DFT results

interstitial O near the interfaces of the HfO2/SiO2 stack on Si(110), 1.1 Å into the amorphous HfO2 from interface 3, the second interface of SiO2 with HfO2, bonded to 3 Hf + 1 O at charge 0, bonded to 2 Hf at charge -2, Fermi level at the VBM of Si, against O2 molecules by HSE (remark: one site in one model; its depth differs with its charge; not checked against measurements) → formation energy (q = -2) 0.04 eV